1. Ta2MoTiSi4 (Pmm2): optB88-vdW mean density of states in a window of roughly ±0.2 eV centred on E_F 0.444 states/eV per atom
2. LaRh5 (P6/mmm), on the lattice of LaCo5: vdW-DF2 mean density of states in a window of roughly ±0.2 eV centred on E_F 1.096 states/eV per atom
3. BaCdMn2O6 (P-6m2): LDA (remark: doubtful) mean density of states in a window of roughly ±0.2 eV centred on E_F 0.156 states/eV per atom, spin polarization ratio near the Fermi energy 33.64 %
4. MnFe3 (Pmm2): PW91 mean density of states in a window of roughly ±0.2 eV centred on E_F 1.111 states/eV per atom, Fermi-surface average of v_F 3.079 10⁵ m/s
5. Ru3Co5 (Pmm2): PBE mean density of states in a window of roughly ±0.2 eV centred on E_F 1.482 states/eV per atom
6. silicon carbide (R3m), at 6 GPa: PBEsol mean density of states in a window of roughly ±0.2 eV centred on E_F 0.154 states/eV per atom
7. TeMoO6, sheet, +1.5% biaxial strain in its plane: PBE mean density of states in a window of roughly ±0.2 eV centred on E_F 0.250 states/eV per atom, elastic strain energy 3.335 meV per atom, mean in-plane 2D stress (positive = tensile) 1.769 N/m
8. Zr2TaMoC4 (C2/m), +3% biaxial strain in the (100) plane, other dimensions held: RPBE mean density of states in a window of roughly ±0.2 eV centred on E_F 0.394 states/eV per atom
9. WMo2 (Fmmm), +1.5% biaxial strain in the (001) plane: PW91 mean density of states in a window of roughly ±0.2 eV centred on E_F 0.568 states/eV per atom, Fermi-surface average of v_F 7.334 10⁵ m/s
10. NiAl9 (P-6m2): PBEsol mean density of states in a window of roughly ±0.2 eV centred on E_F 0.391 states/eV per atom
11. ZrMo3N4 (P2/m): BLYP mean density of states in a window of roughly ±0.2 eV centred on E_F 0.495 states/eV per atom
12. K2AuAlI6 (P4/mmm), at 6 GPa: PBE+D3(BJ) mean density of states in a window of roughly ±0.2 eV centred on E_F 0.091 states/eV per atom